Q: What does a mean-field microkinetic model on rev-vdW-DF2 (worse than guessing on published processes) give for the thermal (non-plasma) ALD of Ni on Ni(111), a NiCp(NO) half-cycle followed by a N2O half-cycle (doses: 10 Pa for 2 s then 100 Pa for 10 s, with 5 s purges) (remark: this model missed its lab check; may miss an oxide, with no Hubbard U; the model has no sink for the precursor's carbon, so any that stays limits growth; self-limited growth, with solid C favoured)?
A: The net Ni growth per cycle (300 °C) is 3.7 atoms/nm².